Simulation summary

Task: estimate the HSE06 result for the cadmium beryllium sulfide CdBeS2 (Pna21).
Answer: computed smallest direct gap 3.61 eV, crystallographic density D_x 4.04 g/cm3 and energy above the lowest-energy combination of other phases 39 meV per atom